First-principles data

We ran DFT (LDA) on Sn2HfGeN4 in Cm and found that its energy of mixing from SnGeN2 and SnHfN2 in the Ima2 structure is 0.456 meV/atom.